1. Hg9Zn11Se16S4 (space group I-4): r2SCAN+rVV10 bulk elastic modulus 62 GPa
2. kesterite Cu₂ZnSiTe₄: r2SCAN bulk elastic modulus 56 GPa
3. Rh1 Ru1 Te2 Y1 Zr1 (space group R3m, rhombohedral): PBEsol bulk elastic modulus 128 GPa
4. ordered Ta₁.₅Nb₀.₅Ni (space group Cmmm, orthorhombic): r2SCAN bulk elastic modulus 225 GPa
5. Co9 Fe4 Mn3 (space group Pm-3m, cubic): r2SCAN bulk elastic modulus 196 GPa
6. In(IO3)3 (space group R-3): r2SCAN bulk elastic modulus 33 GPa
7. Fe6 Mn1 Si1 (space group Pm-3, cubic): r2SCAN bulk elastic modulus 148 GPa
8. Hf1 O10 Pb1 Si2 Sr2 (space group P-1, triclinic): r2SCAN bulk elastic modulus 116 GPa
9. Fe3 O8 Rh1 Zn2 (space group Cm, monoclinic): r2SCAN+U bulk elastic modulus 192 GPa
10. Ir2 Na1 Pt1 Te6 (space group P-31m, trigonal): r2SCAN+rVV10 bulk elastic modulus 38 GPa
11. O1 Sb2 Se2 (space group C2/m, monoclinic): r2SCAN+D4 bulk elastic modulus 28 GPa
12. Hf3Zn2C2 (space group R-3m): r2SCAN bulk elastic modulus 133 GPa
13. As1 Li1 Sr1 (space group P-6m2, hexagonal): r2SCAN bulk elastic modulus 42 GPa
14. Ca1 Fe2 H1 O9 P2 (space group Pbam, orthorhombic): r2SCAN+U bulk elastic modulus 109 GPa
15. TlPSeS2 (space group Immm): r2SCAN+rVV10 bulk elastic modulus 22 GPa
16. Re1 Si4 V1 (space group P2₁/m, monoclinic): r2SCAN bulk elastic modulus 205 GPa
17. As2 Be1 Ge1 (space group I-42d, tetragonal): r2SCAN bulk elastic modulus 77 GPa
18. F1 Gd1 I8 O23 Sn1 (space group P1, triclinic): r2SCAN+rVV10 bulk elastic modulus 34 GPa
19. As1 Na1 O9 W2 (space group P2₁2₁2₁, orthorhombic): r2SCAN bulk elastic modulus 49 GPa
20. Nb8O9N7 (space group Pmm2): r2SCAN bulk elastic modulus 192 GPa
21. ScTa3N6 (space group C2/m): r2SCAN bulk elastic modulus 176 GPa
22. ordered Mg₀.₂₅Cd₀.₇₅Te (space group I-42m, tetragonal): r2SCAN+rVV10 bulk elastic modulus 42 GPa
23. Cd2 Cl1 F4 H4 N1 (space group Pnma, orthorhombic): r2SCAN+rVV10 bulk elastic modulus 51 GPa
24. Cu1 Ni1 Si1 (space group P6₃/mmc, hexagonal): r2SCAN bulk elastic modulus 193 GPa